DFT results

DFT (r2SCAN) gives C49 HfGe₂ (uniaxially strained by +1% along [001]) a longest distance from Hf to its first shell of neighbours of 3.114 Å and a mean transverse strain of -0.321 %.
DFT (r2SCAN) predicts that Zr₂Hf₃N₄ [C2/m, #12] (under 5 GPa pressure) has a longest distance from Hf to its first shell of neighbours of 2.270 Å and a change in volume of -2.042 %.
DFT (r2SCAN) predicts that Pd₄Zr₂HfAs₄ [Pm, #6] (uniaxially strained by +0.75% along [001]) has a longest distance from Hf to its first shell of neighbours of 3.211 Å and a mean transverse strain of -0.253 %.
DFT (r2SCAN) gives Hf₃SiC [Cmcm, #63] a longest distance from Hf to its first shell of neighbours of 2.286 Å.
DFT (r2SCAN) predicts that Ta₆V₂HfC₆ [Immm, #71] (biaxial ε_∥ = -1.2%, (010) plane) has a longest distance from Hf to its first shell of neighbours of 2.203 Å and a strain normal to the (010) plane of 1.049 %.
DFT (r2SCAN) predicts that PtHfGe [Pnma, #62] (biaxial ε_∥ = +1%, (010) plane) has a longest distance from Hf to its first shell of neighbours of 3.511 Å and a strain normal to the (010) plane of -0.987 %.
DFT (r2SCAN) predicts that PtHfCa₄O₈ [P2/m, #10] (biaxial ε_∥ = -1.5%, (010) plane) has a longest distance from Hf to its first shell of neighbours of 2.121 Å and a strain normal to the (010) plane of 0.787 %.
DFT-PBEsol predicts that monoclinic HfO2 [P21/c] (-1.5% biaxial strain in the (001) plane) has a longest distance from Hf to its first shell of neighbours of 2.232 Å and a strain normal to the (001) plane of 1.470 %.
DFT (r2SCAN) predicts that Ca2HfNb3Ir4 [C222] (at 4 GPa) has a longest distance from Hf to its first shell of neighbours of 2.627 Å and a change in volume of -2.446 %.
DFT (r2SCAN) predicts that CoHfGe [Pnma, #62] (uniaxially strained by +1.5% along [010]) has a longest distance from Hf to its first shell of neighbours of 3.479 Å and a mean transverse strain of -0.484 %.
r2SCAN+D3(BJ) predicts that HfZrI4Cl2 [C2] (-1% biaxial strain in the (001) plane) has a longest distance from Hf to its first shell of neighbours of 2.514 Å and a strain normal to the (001) plane of 0.142 %.
DFT (r2SCAN) gives Au₂TiHf [C2/m, #12] (uniaxially strained by +2.4% along [100]) a longest distance from Hf to its first shell of neighbours of 3.836 Å and a mean transverse strain of -0.741 %.
DFT (r2SCAN) predicts that Hf2NbAl [Cmcm] (-3% uniaxial strain along [001]) has a longest distance from Hf to its first shell of neighbours of 3.358 Å and a mean transverse strain of 0.978 %.
DFT-PBEsol predicts that Hf₆CN₅ [C2/m, #12] (uniaxially strained by -0.8% along [010]) has a longest distance from Hf to its first shell of neighbours of 2.286 Å and a mean transverse strain of 0.218 %.
HSE06+D3 gives HfS₃ [P2₁/m, #11] (uniaxially strained by -0.5% along [010]) a longest distance from Hf to its first shell of neighbours of 2.696 Å and a mean transverse strain of 0.136 %.
HSE06+D3 predicts that HfZr2S5Te [P1] has a longest distance from Hf to its first shell of neighbours of 2.540 Å.
DFT (r2SCAN) predicts that TaHf₂TiSi₄ [Pmmm, #47] (uniaxially strained by +1.5% along [100]) has a longest distance from Hf to its first shell of neighbours of 3.031 Å and a mean transverse strain of -0.429 %.
r2SCAN+rVV10 predicts that Pt₂SnHfS₈ [P2/m, #10] (biaxial ε_∥ = -2%, (001) plane) has a longest distance from Hf to its first shell of neighbours of 2.551 Å and a strain normal to the (001) plane of 2.152 %.
DFT (r2SCAN) predicts that Mo₃HfN₄ [C2/m, #12] (uniaxially strained by -1% along [001]) has a longest distance from Hf to its first shell of neighbours of 2.241 Å and a mean transverse strain of 0.229 %.
DFT (r2SCAN) predicts that IrHf₂Si₂ [C2/m, #12] (under 6 GPa pressure) has a longest distance from Hf to its first shell of neighbours of 3.403 Å and a change in volume of -2.852 %.
DFT (r2SCAN) predicts that Sc5HfN5 [C2/m] (at 9 GPa) has a longest distance from Hf to its first shell of neighbours of 2.219 Å and a change in volume of -4.206 %.
DFT-PBEsol gives Hf₂CuCeN₄ [Cmcm, #63] (biaxial ε_∥ = +2.4%, (001) plane) a longest distance from Hf to its first shell of neighbours of 2.330 Å and a strain normal to the (001) plane of -1.322 %.
rev-vdW-DF2 predicts that V₂ZrHfSe₈ [P2/m, #10] (under 2 GPa pressure) has a longest distance from Hf to its first shell of neighbours of 2.638 Å and a change in volume of -4.773 %.
DFT-PBEsol predicts that ZrHfO₂Se₂ [Pmm2, #25] has a longest distance from Hf to its first shell of neighbours of 1.972 Å.